Simulation summary

TaZrHf2N4 (P3m1)
functional: r2SCAN meta-GGA
formation enthalpy: -1.7 eV atom⁻¹

In4N3P (P-43m)
functional: r2SCAN meta-GGA
formation enthalpy: 0.0 eV atom⁻¹